First-principles data

tetragonal SrMoF6 (110) [I4/m], 13.0 Å thick film | DFT (PBEsol) | surface energy 0.2 J/m2
Ca3N2 [C2/m], (001) surface, 15.1 Å film | r2SCAN+D4 | surface energy 1.8 J/m2
tetragonal actinium oxybromide (100) [P4/nmm], 8.5 Å thick film | DFT (PBEsol) | surface energy 0.7 J/m2
cubic Cu3Sn (311) [Pm-3m], 10.3 Å thick film | MS-B86bl (remark: doubtful: it includes the strain energy of another functional's geometry) | surface energy 1.0 J/m2
SnGeSeTe [Cc], (010) surface, 4.2 Å film | DFT (PBEsol) | surface energy 0.2 J/m2
tetragonal Ti2Al3 (110) [P4/m], 13.3 Å thick film | HSEsol (remark: doubtful: it includes the strain energy of another functional's geometry) | surface energy 2.6 J/m2
monoclinic Au2Cu8Ge (110) [C2/m], 9.6 Å thick film | MACE-MPA-0 (machine-learned potential) | surface energy 1.1 J/m2
monoclinic In2AlP3 (010) [Cm], 18.3 Å thick film | r2SCAN meta-GGA | surface energy 0.8 J/m2
trigonal LaScPd2Ga2 (10-10) [P-3m1], 11.5 Å thick film | HSE03+SOC (remark: doubtful: it includes the strain energy of another functional's geometry) | surface energy 1.5 J/m2
ZrAgAl [P-6m2], (11-20) surface, 4.5 Å film | SevenNet-0 (machine-learned potential) | surface energy 1.4 J/m2
orthorhombic Sr2PtZn (010) [Amm2], 8.9 Å thick film | HSE06 hybrid DFT (remark: doubtful: it includes the strain energy of another functional's geometry) | surface energy 0.6 J/m2
tetragonal Cs2AuMnBr6 (100) [I4/mmm], 3.9 Å thick film | r2SCAN meta-GGA | surface energy 0.1 J/m2
tetragonal Pt7AlGe2 (100) [I4/mmm], 6.0 Å thick film | HSE06 hybrid DFT (remark: doubtful: it includes the strain energy of another functional's geometry) | surface energy 1.6 J/m2
trigonal AlGeO3 (10-10) [P-31m], 4.2 Å thick film | MACE-MPA-0 (machine-learned potential) | surface energy 1.1 J/m2
tetragonal Ge2C (110) [I41/amd], 11.0 Å thick film | r2SCAN meta-GGA | surface energy 1.3 J/m2
monoclinic InGaBP3 (010) [Cm], 9.1 Å thick film | r2SCAN+SOC (remark: doubtful: it includes the strain energy of another functional's geometry) | surface energy 0.7 J/m2
Hf4Fe [I4/m], (100) surface, 3.8 Å film | r2SCAN meta-GGA | surface energy 2.1 J/m2
tetragonal CaCuAl (100) [I4/mmm], 8.6 Å thick film | r2SCAN meta-GGA (remark: doubtful: it includes the strain energy of another functional's geometry) | surface energy 1.0 J/m2
monoclinic NbPt2Pd6 (001) [C2/m], 11.8 Å thick film | DFT (PBEsol) | surface energy 1.8 J/m2
orthorhombic Mo6Ag (100) [Fmmm], 7.8 Å thick film | HSE12s (remark: doubtful: it includes the strain energy of another functional's geometry) | surface energy 2.9 J/m2
BaSn2O3 [Imma], (001) surface, 5.1 Å film | r2SCAN meta-GGA | surface energy 0.3 J/m2
rhombohedral PtCu6 (10-11) [R-3m], 10.4 Å thick film | DFT (PBEsol) | surface energy 1.8 J/m2
trigonal SrCaNi3 (11-20) [P3m1], 6.0 Å thick film | PET-OMat-S (machine-learned potential) | surface energy 0.9 J/m2
hexagonal Pt2Te (10-10) [P63/mmc], 13.5 Å thick film | r2SCAN+SOC (remark: doubtful: it includes the strain energy of another functional's geometry) | surface energy 1.4 J/m2
rhombohedral Fe6Ga (0001) [R-3m], 11.4 Å thick film | HISS (remark: doubtful: it includes the strain energy of another functional's geometry) | surface energy 2.4 J/m2
monoclinic Al5P4Sb (010) [Cm], 5.9 Å thick film | r2SCAN meta-GGA | surface energy 0.9 J/m2
orthorhombic LaPtGe2 (001) [Cmcm], 4.4 Å thick film | rev-vdW-DF2 (remark: doubtful: it includes the strain energy of another functional's geometry) | surface energy 1.2 J/m2
rhombohedral Ge4S2SeTe (11-20) [R3m], 3.9 Å thick film | DFT (PBEsol) | surface energy 0.2 J/m2
MgNiSn2 [Cmmm], (100) surface, 9.2 Å film | DFT-LDA (remark: doubtful: it includes the strain energy of another functional's geometry) | surface energy 0.9 J/m2
hexagonal Cu5In (10-10) [P-62m], 15.9 Å thick film | HSE06 hybrid DFT (remark: doubtful: it includes the strain energy of another functional's geometry) | surface energy 1.4 J/m2
monoclinic LaIrO4 (001) [P21/c], 7.4 Å thick film | BEEF-vdW (remark: doubtful: it includes the strain energy of another functional's geometry) | surface energy 0.9 J/m2
trigonal BaSrPt (11-20) [P3m1], 6.6 Å thick film | SevenNet-0 (machine-learned potential) | surface energy 0.4 J/m2